{"compound": "orthorhombic Cl2O2Te", "space_group": "Cmce", "method": "r2SCAN+D4", "electric field gradient V_zz at the Cl site [10²¹ V/m²]": 32.12, "chlorine quadrupole asymmetry parameter": 0.00, "ν_NQR(³⁵Cl) [MHz]": 31.73, "³⁵Cl quadrupolar coupling constant C_Q [MHz]": 63.46}
{"compound": "AlCl3F6", "space_group": "R-3", "method": "r²SCAN", "electric field gradient V_zz at the Cl site [10²¹ V/m²]": 84.79, "chlorine quadrupole asymmetry parameter": 0.00, "ν_NQR(³⁵Cl) [MHz]": 83.75, "³⁵Cl quadrupolar coupling constant C_Q [MHz]": 167.51}